Relaxed structures from a DFT study of a neutral Y atom on Al's site in H-covered AlN(0001); H on three top atoms in four

They can include metastable forms, forms that only their symmetry keeps from distorting, and reference structures, such as a clean host or a free molecule. Many lattices were held, and may come from another functional. Learned potentials proposed many of the starting structures, and made any amorphous part.

A slab (59 Al, 3 B, 9 F, 18 H, 60 N and 1 Y atoms), relaxed in r2SCAN+rVV10 with the first 45 atoms held:
150
Lattice="10.7519 0 0 -5.3759 9.3114 0 0 0 27.5" pbc="T T F"
F 0.502 0.077 6
F 2.504 1.078 6
F 7.746 1.948 6
F 5.878 3.181 6
F 7.88 4.182 6
F 2.37 5.052 6
F 0.502 6.285 6
F 2.504 7.286 6
F -3.006 8.156 6
B 1.792 0 6.457
B 7.168 3.104 6.457
B 1.792 6.208 6.457
H 7.168 0 6.987
H -0.896 1.552 6.987
H 4.48 1.552 6.987
H 1.792 3.104 6.987
H -0.896 4.656 6.987
H 4.48 4.656 6.987
H -3.584 6.208 6.987
H -0.896 7.76 6.987
H 4.48 7.76 6.987
N 1.792 0 7.997
N 7.168 0 7.997
N -0.896 1.552 7.997
N 4.48 1.552 7.997
N 1.792 3.104 7.997
N 7.168 3.104 7.997
N -0.896 4.656 7.997
N 4.48 4.656 7.997
N -3.584 6.208 7.997
N 1.792 6.208 7.997
N -0.896 7.76 7.997
N 4.48 7.76 7.997
Al 3.584 0 8.585
Al 8.96 0 8.585
Al 0.896 1.552 8.585
Al 6.272 1.552 8.585
Al -1.792 3.104 8.585
Al 3.584 3.104 8.585
Al 0.896 4.656 8.585
Al 6.272 4.656 8.585
Al -1.792 6.208 8.585
Al 3.584 6.208 8.585
Al -4.48 7.76 8.585
Al 0.896 7.76 8.585
N 8.959 0.002 10.463
N 6.269 1.546 10.472
N 0.89 1.555 10.473
N -1.785 3.103 10.471
N 3.585 3.102 10.462
N 0.889 4.65 10.469
N 6.271 4.659 10.47
N -1.79 6.208 10.466
N 3.592 6.209 10.466
N 0.89 7.769 10.47
N 6.269 7.753 10.47
N -1.785 9.31 10.47
Al 7.167 0.002 11.096
Al 4.482 1.546 11.093
Al 9.853 1.554 11.098
Al 1.79 3.103 11.086
Al 7.171 3.101 11.082
Al -0.898 4.651 11.096
Al 4.482 4.659 11.087
Al 1.792 6.21 11.068
Al 7.166 6.207 11.089
Al -0.896 7.763 11.098
Al 4.48 7.761 11.089
Al -3.581 9.309 11.08
N 1.791 6.213 12.949
N 7.172 0.003 12.975
N 4.48 1.545 12.971
N 9.85 1.551 12.981
N 1.792 3.105 12.958
N 7.174 3.098 12.975
N -0.904 4.65 12.978
N 4.481 4.658 12.96
N -3.584 6.207 12.963
N -0.898 7.761 12.981
N 4.477 7.767 12.964
N -3.578 9.305 12.973
Al 3.587 0.003 13.609
Al 6.269 1.548 13.595
Al 0.899 1.552 13.569
Al 3.587 3.103 13.567
Al 8.961 3.099 13.61
Al 0.9 4.663 13.565
Al 6.273 4.656 13.576
Al -1.799 6.207 13.583
Al 3.581 6.213 13.573
Al 0.902 7.761 13.583
Al 6.264 7.751 13.583
Al 3.583 9.307 13.604
N 0.903 1.549 15.442
N 3.588 3.106 15.427
N 0.901 4.671 15.434
N 6.278 4.653 15.447
N 3.578 6.219 15.443
N 3.586 0.001 15.519
N 6.262 1.55 15.477
N -1.781 3.094 15.534
N -1.801 6.204 15.461
N 6.255 7.739 15.462
N 0.902 7.771 15.459
N 3.585 9.308 15.488
Al -3.621 9.293 16.038
Al 7.165 0.004 16.127
Al -0.858 1.512 16.088
Al 4.475 1.606 16.12
Al 1.812 3.118 16.063
Al 7.133 3.101 16.067
Al -0.867 4.688 16.062
Al 4.468 4.657 16.056
Al 1.797 6.218 16.072
Al 7.158 6.197 16.11
Al -0.875 7.727 16.067
Al 4.469 7.746 16.121
N 1.746 3.134 17.883
N 4.504 4.714 17.871
N 1.774 6.231 17.937
N -3.609 9.278 17.919
N 7.175 0.011 17.999
N -0.837 1.539 18.017
N 4.478 1.529 18.009
N 7.172 3.086 17.969
N -0.89 4.675 17.972
N 7.166 6.189 17.99
N -0.9 7.723 17.963
N 4.465 7.766 18.008
Al -1.772 3.098 18.194
Al -1.802 9.287 18.18
Al 3.572 6.196 18.54
Al 1.004 1.575 18.559
Al 6.232 4.65 18.565
Al 0.916 4.665 18.552
Al 6.258 1.529 18.653
Al -1.816 6.201 18.671
Al 6.26 7.737 18.654
Al 0.902 7.763 18.652
Al 3.58 9.307 18.69
Y 3.53 3.284 19.318
H 1.686 1.68 20.075
H 5.853 4.314 20.117
H 1.284 4.426 20.127
H 3.494 5.636 20.085
H 6.019 1.687 20.24
H 0.865 7.74 20.24
H -4.421 7.813 20.24
H 8.969 0.104 20.276
H -1.789 6.124 20.257

A slab (59 Al, 3 B, 9 F, 18 H, 60 N and 1 Y atoms), relaxed in r2SCAN+rVV10 with the first 45 atoms held:
150
Lattice="10.7519 0 0 -5.3759 9.3114 0 0 0 27.5" pbc="T T F"
F 0.502 0.077 6
F 2.504 1.078 6
F 7.746 1.948 6
F 5.878 3.181 6
F 7.88 4.182 6
F 2.37 5.052 6
F 0.502 6.285 6
F 2.504 7.286 6
F -3.006 8.156 6
B 1.792 0 6.457
B 7.168 3.104 6.457
B 1.792 6.208 6.457
H 7.168 0 6.987
H -0.896 1.552 6.987
H 4.48 1.552 6.987
H 1.792 3.104 6.987
H -0.896 4.656 6.987
H 4.48 4.656 6.987
H -3.584 6.208 6.987
H -0.896 7.76 6.987
H 4.48 7.76 6.987
N 1.792 0 7.997
N 7.168 0 7.997
N -0.896 1.552 7.997
N 4.48 1.552 7.997
N 1.792 3.104 7.997
N 7.168 3.104 7.997
N -0.896 4.656 7.997
N 4.48 4.656 7.997
N -3.584 6.208 7.997
N 1.792 6.208 7.997
N -0.896 7.76 7.997
N 4.48 7.76 7.997
Al 3.584 0 8.585
Al 8.96 0 8.585
Al 0.896 1.552 8.585
Al 6.272 1.552 8.585
Al -1.792 3.104 8.585
Al 3.584 3.104 8.585
Al 0.896 4.656 8.585
Al 6.272 4.656 8.585
Al -1.792 6.208 8.585
Al 3.584 6.208 8.585
Al -4.48 7.76 8.585
Al 0.896 7.76 8.585
N 3.591 0 10.466
N 8.963 0 10.467
N 6.271 1.546 10.469
N 0.89 1.56 10.469
N -1.784 3.104 10.471
N 3.584 3.107 10.463
N 0.891 4.652 10.473
N 6.267 4.66 10.473
N -1.792 6.205 10.463
N 3.591 6.208 10.471
N 0.895 7.765 10.469
N 6.266 7.751 10.469
Al 1.79 0 11.068
Al 7.167 0 11.091
Al -0.896 1.557 11.098
Al 4.482 1.552 11.086
Al 1.79 3.105 11.091
Al 7.171 3.104 11.08
Al -0.897 4.652 11.097
Al 4.479 4.66 11.098
Al 1.795 6.208 11.08
Al 7.166 6.207 11.091
Al -0.895 7.76 11.086
Al 4.48 7.755 11.098
N 1.789 0 12.947
N 7.171 0 12.967
N -0.9 1.557 12.981
N 4.481 1.556 12.957
N 1.793 3.106 12.968
N 7.174 3.104 12.971
N -0.9 4.652 12.981
N 4.476 4.66 12.981
N -3.584 6.206 12.967
N 1.798 6.208 12.972
N -0.895 7.756 12.957
N 4.476 7.755 12.981
Al 3.582 0 13.563
Al 8.959 0 13.586
Al 0.902 1.549 13.579
Al 6.269 1.55 13.578
Al 3.583 3.099 13.584
Al 8.958 3.104 13.612
Al 0.897 4.657 13.58
Al 6.273 4.655 13.58
Al -1.793 6.213 13.584
Al 3.582 6.208 13.612
Al -4.474 7.763 13.579
Al 0.893 7.762 13.578
N 3.584 0.001 15.421
N 8.969 0.001 15.464
N 6.269 1.545 15.451
N 0.905 1.553 15.453
N -1.792 3.104 15.533
N 3.579 3.097 15.455
N 6.267 4.648 15.46
N 0.891 4.665 15.461
N -1.797 6.215 15.455
N 3.583 6.208 15.533
N -4.471 7.759 15.452
N 0.893 7.768 15.451
Al 1.824 0 16.091
Al 7.169 0.001 16.081
Al -0.862 1.521 16.077
Al 4.465 1.525 16.09
Al 1.79 3.107 16.082
Al 7.124 3.091 16.076
Al 4.491 4.612 16.077
Al -0.885 4.7 16.077
Al 1.748 6.222 16.077
Al 7.166 6.206 16.082
Al -0.911 7.787 16.089
Al 4.514 7.791 16.077
N 1.751 0.001 17.921
N 7.192 0.001 17.941
N 4.501 1.587 17.919
N 1.779 3.126 17.942
N 7.155 6.187 17.941
N -0.876 7.725 17.918
N -0.882 1.547 17.991
N 7.155 3.095 17.99
N 4.477 4.641 17.991
N -0.899 4.672 17.991
N 1.779 6.218 17.991
N 4.494 7.766 17.99
Al -1.792 3.105 18.211
Al 3.583 6.208 18.211
Al 0.936 1.546 18.587
Al 6.246 1.522 18.585
Al 3.57 3.066 18.585
Al -1.807 6.247 18.584
Al -4.441 7.767 18.587
Al 0.869 7.792 18.585
Al 8.944 0 18.66
Al 0.903 4.643 18.662
Al 6.279 4.67 18.661
Y 3.586 0 19.3
H 8.935 -0.001 20.25
H 5.97 1.318 20.166
H 1.252 1.41 20.168
H 3.529 2.721 20.165
H -1.848 6.594 20.164
H -4.126 7.902 20.167
H 0.586 8.006 20.164
H 0.907 4.637 20.251
H 6.284 4.677 20.251

A slab (59 Al, 3 B, 9 F, 18 H, 60 N and 1 Y atoms), relaxed in r2SCAN+rVV10 with the first 45 atoms held:
150
Lattice="10.7519 0 0 -5.3759 9.3114 0 0 0 27.5" pbc="T T F"
F 0.502 0.077 6
F 2.504 1.078 6
F 7.746 1.948 6
F 5.878 3.181 6
F 7.88 4.182 6
F 2.37 5.052 6
F 0.502 6.285 6
F 2.504 7.286 6
F -3.006 8.156 6
B 1.792 0 6.457
B 7.168 3.104 6.457
B 1.792 6.208 6.457
H 7.168 0 6.987
H -0.896 1.552 6.987
H 4.48 1.552 6.987
H 1.792 3.104 6.987
H -0.896 4.656 6.987
H 4.48 4.656 6.987
H -3.584 6.208 6.987
H -0.896 7.76 6.987
H 4.48 7.76 6.987
N 1.792 0 7.997
N 7.168 0 7.997
N -0.896 1.552 7.997
N 4.48 1.552 7.997
N 1.792 3.104 7.997
N 7.168 3.104 7.997
N -0.896 4.656 7.997
N 4.48 4.656 7.997
N -3.584 6.208 7.997
N 1.792 6.208 7.997
N -0.896 7.76 7.997
N 4.48 7.76 7.997
Al 3.584 0 8.585
Al 8.96 0 8.585
Al 0.896 1.552 8.585
Al 6.272 1.552 8.585
Al -1.792 3.104 8.585
Al 3.584 3.104 8.585
Al 0.896 4.656 8.585
Al 6.272 4.656 8.585
Al -1.792 6.208 8.585
Al 3.584 6.208 8.585
Al -4.48 7.76 8.585
Al 0.896 7.76 8.585
N 3.592 0.002 10.475
N 8.963 0 10.463
N 6.267 1.545 10.476
N 0.889 1.557 10.467
N -1.78 3.103 10.468
N 3.583 3.103 10.469
N 0.891 4.652 10.469
N 6.268 4.664 10.467
N -1.792 6.207 10.463
N 3.588 6.211 10.468
N 0.891 7.763 10.467
N 6.267 7.753 10.47
Al 1.789 0.001 11.076
Al 4.48 1.55 11.107
Al -0.895 1.553 11.099
Al 1.781 3.103 11.087
Al 7.174 3.108 11.068
Al -0.896 4.654 11.096
Al 4.48 4.665 11.086
Al -3.584 6.21 11.091
Al 1.791 6.208 11.081
Al -0.894 7.76 11.093
Al 4.48 7.757 11.096
Al 1.793 9.304 11.087
N 7.183 3.114 12.95
N 1.785 0 12.96
N 9.855 1.55 12.984
N 4.48 1.555 13.003
N 1.772 3.103 12.958
N -0.899 4.655 12.976
N 4.479 4.673 12.96
N -3.581 6.211 12.969
N 1.79 6.207 12.975
N -0.894 7.753 12.969
N 4.479 7.758 12.976
N 1.803 9.292 12.957
Al 0.902 1.549 13.596
Al 6.307 1.547 13.555
Al -1.785 3.103 13.598
Al 3.561 3.13 13.561
Al 0.892 4.657 13.591
Al 6.272 4.655 13.563
Al -1.794 6.206 13.592
Al 3.576 6.215 13.599
Al -4.48 7.759 13.586
Al 0.892 7.762 13.596
Al -1.805 9.293 13.594
Al 3.585 9.308 13.595
N 6.477 1.541 15.39
N 3.47 3.275 15.395
N 6.263 4.641 15.445
N 0.914 1.545 15.487
N -1.747 3.105 15.506
N 0.865 4.682 15.473
N -1.807 6.18 15.469
N 3.56 6.247 15.506
N 6.254 7.733 15.467
N 0.88 7.772 15.486
N -1.871 9.178 15.454
N 3.621 9.298 15.475
Al 7.2 3.11 16.045
Al 4.468 4.687 16.046
Al -0.867 1.519 16.092
Al 1.754 3.145 16.121
Al -0.892 4.678 16.09
Al 1.748 6.217 16.093
Al 7.157 6.192 16.096
Al -0.92 7.711 16.104
Al 4.496 7.774 16.09
Al -3.616 9.267 16.106
Al 1.845 9.3 16.119
Y 4.516 1.612 16.326
N 7.117 3.064 17.94
N 4.468 4.594 17.941
N 7.144 0.005 17.988
N 9.856 1.52 18
N 1.805 3.087 17.991
N -0.919 4.639 17.982
N 1.762 6.194 18.001
N 7.148 6.177 17.954
N -0.921 7.746 18.002
N 4.476 7.732 17.981
N -3.586 9.285 18.004
Al 8.926 3.074 18.26
Al 3.572 6.166 18.26
N 4.454 1.509 18.615
Al 6.26 4.638 18.631
Al -1.837 9.236 18.596
Al 0.91 1.549 18.68
Al 0.876 4.619 18.696
Al -1.838 6.177 18.672
Al 6.267 7.706 18.673
Al 0.883 7.773 18.679
Al 3.559 9.277 18.693
Al 6.366 1.52 18.906
Al 3.507 3.171 18.906
H 6.222 4.569 20.213
H 1.017 1.543 20.262
H 0.762 4.633 20.269
H -1.852 6.237 20.254
H -4.425 7.722 20.255
H 0.822 7.867 20.261
H 3.627 9.182 20.267
H 6.916 1.644 20.382
H 3.343 3.703 20.385

A slab (59 Al, 3 B, 9 F, 18 H, 60 N and 1 Y atoms), relaxed in r2SCAN+rVV10 with the first 45 atoms held:
150
Lattice="10.7519 0 0 -5.3759 9.3114 0 0 0 27.5" pbc="T T F"
F 0.502 0.077 6
F 2.504 1.078 6
F 7.746 1.948 6
F 5.878 3.181 6
F 7.88 4.182 6
F 2.37 5.052 6
F 0.502 6.285 6
F 2.504 7.286 6
F -3.006 8.156 6
B 1.792 0 6.457
B 7.168 3.104 6.457
B 1.792 6.208 6.457
H 7.168 0 6.987
H -0.896 1.552 6.987
H 4.48 1.552 6.987
H 1.792 3.104 6.987
H -0.896 4.656 6.987
H 4.48 4.656 6.987
H -3.584 6.208 6.987
H -0.896 7.76 6.987
H 4.48 7.76 6.987
N 1.792 0 7.997
N 7.168 0 7.997
N -0.896 1.552 7.997
N 4.48 1.552 7.997
N 1.792 3.104 7.997
N 7.168 3.104 7.997
N -0.896 4.656 7.997
N 4.48 4.656 7.997
N -3.584 6.208 7.997
N 1.792 6.208 7.997
N -0.896 7.76 7.997
N 4.48 7.76 7.997
Al 3.584 0 8.585
Al 8.96 0 8.585
Al 0.896 1.552 8.585
Al 6.272 1.552 8.585
Al -1.792 3.104 8.585
Al 3.584 3.104 8.585
Al 0.896 4.656 8.585
Al 6.272 4.656 8.585
Al -1.792 6.208 8.585
Al 3.584 6.208 8.585
Al -4.48 7.76 8.585
Al 0.896 7.76 8.585
N 6.27 1.547 10.469
N 0.893 1.56 10.478
N -1.786 3.104 10.465
N 3.583 3.104 10.471
N 0.893 4.648 10.478
N 6.269 4.66 10.469
N -1.791 6.21 10.462
N 3.593 6.21 10.465
N 0.89 7.766 10.469
N 6.266 7.752 10.469
N -1.783 9.31 10.465
N 3.585 9.309 10.462
Al 7.166 0 11.088
Al 4.483 1.544 11.09
Al 9.85 1.555 11.09
Al 1.79 3.103 11.113
Al 7.171 3.104 11.078
Al -0.901 4.653 11.09
Al 4.482 4.664 11.09
Al 1.797 6.213 11.072
Al 7.166 6.207 11.088
Al -0.896 7.763 11.096
Al 4.48 7.756 11.097
Al -3.579 9.306 11.072
N 7.169 0 12.96
N 4.486 1.537 12.964
N 9.837 1.553 12.964
N 1.793 3.104 13.015
N 7.173 3.104 12.97
N -0.914 4.655 12.964
N 4.486 4.671 12.964
N -3.582 6.208 12.96
N 1.803 6.222 12.955
N -0.899 7.763 12.98
N 4.477 7.757 12.98
N -3.573 9.297 12.954
Al 3.58 0.004 13.605
Al 0.878 1.518 13.567
Al 6.28 1.549 13.579
Al -1.789 3.104 13.605
Al 3.621 3.104 13.573
Al 0.878 4.69 13.567
Al 6.279 4.66 13.579
Al -1.8 6.212 13.585
Al 3.581 6.205 13.605
Al 0.898 7.767 13.58
Al 6.274 7.752 13.58
Al 3.576 9.308 13.585
N 0.79 1.367 15.405
N 3.797 3.104 15.41
N 0.791 4.842 15.406
N 3.574 0.018 15.522
N 6.317 1.542 15.456
N -1.772 3.105 15.522
N 6.317 4.667 15.456
N -1.823 6.241 15.459
N 3.574 6.191 15.522
N 6.261 7.716 15.457
N 0.885 7.804 15.457
N 3.552 9.279 15.46
Al 7.168 0.001 16.113
Al 9.83 1.476 16.089
Al 4.561 1.567 16.09
Al 7.153 3.105 16.073
Al 4.56 4.642 16.09
Al -0.922 4.733 16.089
Al -3.584 6.208 16.112
Al 1.74 6.27 16.09
Al -0.887 7.747 16.072
Al 4.488 7.773 16.073
Al -3.636 9.25 16.09
Y 1.791 3.104 16.291
N 1.773 0.014 17.996
N 7.168 0.001 17.962
N -0.874 1.542 17.995
N 4.48 1.576 17.996
N 7.159 3.105 17.962
N 4.48 4.634 17.996
N -0.873 4.667 17.995
N -3.583 6.208 17.961
N 1.773 6.196 17.997
N -0.89 7.752 17.962
N 4.486 7.769 17.962
Al 3.584 0.003 18.235
Al -1.788 3.105 18.234
Al 3.584 6.207 18.236
N 1.793 3.104 18.479
Al 6.297 1.536 18.683
Al 6.297 4.674 18.683
Al -1.818 6.22 18.681
Al 6.276 7.73 18.682
Al 0.899 7.79 18.683
Al 3.557 9.3 18.681
Al 0.87 1.505 18.887
Al 3.64 3.105 18.886
Al 0.87 4.703 18.887
H 6.338 1.547 20.259
H 6.338 4.664 20.259
H -1.829 6.258 20.257
H 6.249 7.7 20.258
H 0.871 7.82 20.259
H 3.547 9.261 20.258
H 0.703 1.216 20.426
H 3.975 3.105 20.425
H 0.703 4.992 20.426

A slab (59 Al, 3 B, 9 F, 18 H, 60 N and 1 Y atoms), relaxed in r2SCAN+rVV10 with the first 45 atoms held:
150
Lattice="10.7519 0 0 -5.3759 9.3114 0 0 0 27.5" pbc="T T F"
F 0.502 0.077 6
F 2.504 1.078 6
F 7.746 1.948 6
F 5.878 3.181 6
F 7.88 4.182 6
F 2.37 5.052 6
F 0.502 6.285 6
F 2.504 7.286 6
F -3.006 8.156 6
B 1.792 0 6.457
B 7.168 3.104 6.457
B 1.792 6.208 6.457
H 7.168 0 6.987
H -0.896 1.552 6.987
H 4.48 1.552 6.987
H 1.792 3.104 6.987
H -0.896 4.656 6.987
H 4.48 4.656 6.987
H -3.584 6.208 6.987
H -0.896 7.76 6.987
H 4.48 7.76 6.987
N 1.792 0 7.997
N 7.168 0 7.997
N -0.896 1.552 7.997
N 4.48 1.552 7.997
N 1.792 3.104 7.997
N 7.168 3.104 7.997
N -0.896 4.656 7.997
N 4.48 4.656 7.997
N -3.584 6.208 7.997
N 1.792 6.208 7.997
N -0.896 7.76 7.997
N 4.48 7.76 7.997
Al 3.584 0 8.585
Al 8.96 0 8.585
Al 0.896 1.552 8.585
Al 6.272 1.552 8.585
Al -1.792 3.104 8.585
Al 3.584 3.104 8.585
Al 0.896 4.656 8.585
Al 6.272 4.656 8.585
Al -1.792 6.208 8.585
Al 3.584 6.208 8.585
Al -4.48 7.76 8.585
Al 0.896 7.76 8.585
N 8.961 0 10.464
N 0.877 1.541 10.459
N 6.289 1.542 10.46
N -1.784 3.104 10.477
N 3.584 3.104 10.519
N 0.877 4.667 10.459
N 6.289 4.666 10.46
N -1.791 6.208 10.464
N 3.585 6.229 10.458
N 0.892 7.765 10.478
N 6.268 7.754 10.478
N -1.792 9.291 10.458
Al 1.794 0.001 11.084
Al 4.51 1.496 11.07
Al 9.845 1.552 11.105
Al 1.728 3.104 11.065
Al 7.169 3.104 11.084
Al -0.906 4.656 11.104
Al 4.51 4.712 11.07
Al -3.578 6.216 11.101
Al 1.794 6.207 11.084
Al -0.893 7.751 11.104
Al 4.483 7.768 11.104
Al 1.799 9.303 11.101
N 4.606 1.327 12.907
N 1.53 3.104 12.899
N 4.606 4.881 12.907
N 1.807 0.02 12.986
N 9.802 1.544 12.991
N 7.15 3.104 12.987
N -0.95 4.664 12.991
N -3.548 6.248 12.982
N 1.807 6.187 12.986
N -0.88 7.711 12.99
N 4.496 7.808 12.99
N 1.827 9.271 12.982
Al 8.958 0 13.616
Al 0.827 1.539 13.602
Al 6.319 1.497 13.599
Y 3.579 3.104 13.596
Al 8.942 3.104 13.619
Al 0.827 4.669 13.602
Al 6.319 4.711 13.599
Al -1.794 6.208 13.616
Al 3.607 6.275 13.617
Al 0.908 7.744 13.602
Al -4.468 7.776 13.602
Al -1.769 9.244 13.617
N 3.593 0.005 15.533
N 8.961 0 15.493
N 6.268 1.546 15.487
N 0.899 1.561 15.493
N 8.956 3.104 15.531
N 0.9 4.647 15.493
N 6.268 4.662 15.487
N -1.791 6.208 15.493
N 3.593 6.204 15.533
N -4.473 7.766 15.486
N 0.903 7.753 15.486
N 3.59 3.104 15.763
Al 1.773 0.006 16.117
Al 9.867 1.529 16.117
Al 7.134 3.104 16.105
Al -0.885 4.679 16.116
Al -3.581 6.214 16.142
Al 1.774 6.202 16.117
Al -0.878 7.735 16.114
Al 4.498 7.784 16.114
Al 1.795 9.306 16.142
Al 4.514 1.551 16.204
Al 1.767 3.104 16.233
Al 4.514 4.658 16.204
N 1.78 0.003 18.015
N 9.854 1.544 18.009
N 7.145 3.104 17.995
N -0.897 4.665 18.009
N -3.585 6.21 17.994
N 1.781 6.206 18.015
N -0.89 7.743 18.001
N 4.486 7.777 18.001
N 1.791 9.31 17.994
N 4.498 1.53 18.092
N 1.759 3.104 18.08
N 4.498 4.679 18.092
Al 8.948 3.105 18.278
Al 3.579 6.23 18.335
Al -1.797 9.291 18.335
Al 8.935 0 18.706
Al 6.305 1.53 18.745
Al 3.561 3.104 18.742
Al 6.305 4.679 18.745
Al -1.817 6.209 18.706
Al 6.279 7.739 18.705
Al 0.903 7.781 18.705
Al 0.887 1.557 18.751
Al 0.887 4.651 18.751
H 0.853 1.489 20.328
H 6.397 1.569 20.32
H 3.579 3.104 20.323
H 6.397 4.639 20.32
H 0.855 4.719 20.328
H -1.802 6.241 20.284
H 6.262 7.724 20.285
H 0.884 7.794 20.284
H 3.574 9.278 20.284

A slab (59 Al, 3 B, 9 F, 18 H, 60 N and 1 Y atoms), relaxed in r2SCAN+rVV10 with the first 45 atoms held:
150
Lattice="10.7519 0 0 -5.3759 9.3114 0 0 0 27.5" pbc="T T F"
F 0.502 0.077 6
F 2.504 1.078 6
F 7.746 1.948 6
F 5.878 3.181 6
F 7.88 4.182 6
F 2.37 5.052 6
F 0.502 6.285 6
F 2.504 7.286 6
F -3.006 8.156 6
B 1.792 0 6.457
B 7.168 3.104 6.457
B 1.792 6.208 6.457
H 7.168 0 6.987
H -0.896 1.552 6.987
H 4.48 1.552 6.987
H 1.792 3.104 6.987
H -0.896 4.656 6.987
H 4.48 4.656 6.987
H -3.584 6.208 6.987
H -0.896 7.76 6.987
H 4.48 7.76 6.987
N 1.792 0 7.997
N 7.168 0 7.997
N -0.896 1.552 7.997
N 4.48 1.552 7.997
N 1.792 3.104 7.997
N 7.168 3.104 7.997
N -0.896 4.656 7.997
N 4.48 4.656 7.997
N -3.584 6.208 7.997
N 1.792 6.208 7.997
N -0.896 7.76 7.997
N 4.48 7.76 7.997
Al 3.584 0 8.585
Al 8.96 0 8.585
Al 0.896 1.552 8.585
Al 6.272 1.552 8.585
Al -1.792 3.104 8.585
Al 3.584 3.104 8.585
Al 0.896 4.656 8.585
Al 6.272 4.656 8.585
Al -1.792 6.208 8.585
Al 3.584 6.208 8.585
Al -4.48 7.76 8.585
Al 0.896 7.76 8.585
N 3.591 0 10.509
N 8.96 0 10.47
N 6.284 1.548 10.462
N 0.881 1.571 10.461
N -1.784 3.104 10.469
N 3.579 3.119 10.456
N 0.892 4.65 10.477
N 6.268 4.662 10.477
N -1.797 6.193 10.456
N 3.591 6.208 10.469
N 6.257 7.74 10.461
N 0.907 7.763 10.462
Al 1.752 0 11.055
Al 7.164 0 11.096
Al 4.501 1.585 11.077
Al 9.848 1.557 11.101
Al 1.791 3.102 11.096
Al 7.175 3.11 11.082
Al -0.893 4.645 11.1
Al 4.482 4.666 11.1
Al -3.585 6.209 11.096
Al 1.799 6.202 11.082
Al -0.875 7.727 11.077
Al 4.472 7.755 11.1
N 1.576 0 12.903
N 4.585 1.738 12.917
N -0.791 7.574 12.917
N 7.149 0 12.985
N 9.808 1.561 12.986
N 1.802 3.087 12.985
N 7.199 3.139 12.976
N -0.883 4.612 12.986
N 4.493 4.7 12.986
N -3.574 6.224 12.985
N 1.823 6.173 12.977
N 4.432 7.751 12.986
Al 8.94 0 13.602
Al 0.834 1.563 13.591
Al 6.314 1.601 13.593
Al 8.958 3.104 13.618
Al 3.603 3.164 13.597
Al 0.906 4.641 13.598
Al 6.282 4.671 13.597
Al -1.773 6.148 13.597
Al 3.582 6.208 13.619
Al 0.938 7.711 13.593
Al 6.21 7.749 13.591
Y 3.579 0 13.746
N 8.949 0 15.482
N 0.9 1.541 15.481
N 6.262 1.555 15.483
N -1.792 3.104 15.52
N 3.591 3.096 15.485
N 0.902 4.647 15.479
N 6.278 4.665 15.479
N -1.785 6.216 15.485
N 3.584 6.208 15.52
N -4.476 7.771 15.481
N 0.886 7.757 15.483
N 3.584 0.001 15.991
Al 7.159 0 16.146
Al 9.86 1.531 16.108
Al 1.796 3.097 16.146
Al 7.147 3.113 16.109
Al 4.498 4.643 16.108
Al -0.878 4.67 16.108
Al -3.58 6.216 16.145
Al 1.771 6.2 16.109
Al 4.484 7.782 16.108
Al 1.681 0.001 16.242
Al 4.536 1.648 16.241
Al -0.84 7.664 16.241
N 7.156 0.001 18
N 9.855 1.544 17.992
N 1.797 3.094 18
N 7.161 3.109 17.993
N -0.888 4.66 17.993
N 4.487 4.652 17.992
N -3.579 6.218 18
N 1.785 6.204 17.993
N 4.48 7.768 17.992
N 1.727 0.001 18.11
Al 3.584 0.001 18.102
N 4.513 1.609 18.11
N -0.863 7.704 18.11
Al -1.792 3.105 18.289
Al 3.584 6.208 18.288
Al 8.936 0.001 18.697
Al 0.907 4.636 18.699
Al 6.283 4.676 18.698
Al 6.307 1.545 18.761
Al 0.884 1.587 18.762
Al 3.559 3.131 18.76
Al -1.817 6.181 18.76
Al 6.261 7.726 18.762
Al 0.931 7.768 18.761
H 9.002 0 20.273
H 6.435 1.563 20.334
H 0.802 1.688 20.334
H 3.511 3.252 20.333
H 6.25 4.62 20.274
H 0.875 4.691 20.276
H -1.864 6.06 20.333
H 6.181 7.625 20.335
H 1.06 7.748 20.334
